Calculated properties

low-density a-InGaZnO4 (ρ = 4.75 g/cm³), O atom (bonded to 1 In, 2 Ga and 1 Zn at 1.84 to 2.35 Å), non-defective cell, melt-quench realization 6; LAK on r2SCAN geometries (remark: such values missed their lab check; a learned potential made the glass); quadrupole coupling C_Q of ¹⁷O: -3.34 MHz